[DFT-PBEsol] Hf5Zr2C7 in C2/m: volume = 12.4 Å³ per atom
[LAK] ordered W0.5Mo0.5 in Cmmm: volume = 16.4 Å³ per atom